Simulation summary

Within PET-OMat-S+D3(BJ) (machine-learned potential), neutral S on the W site (next to 3 S and 3 Se) in trigonal ordered W0.5Mo0.5S0.25Se1.75 (space group P3m1, no. 156) (36-atom supercell, elemental reference states) is found to have a formation energy of 4.49 eV.